Computed values

crystal; space group; system; functional; remark; emission width at 0 K (electron capture at charge +1) [eV]
diamond cubic Si; Fd-3m; In on Si's site next to interstitial O, net spin 0 μB at charge +1 and 1 μB at charge 0; HSE06; such values missed their lab check; 0.15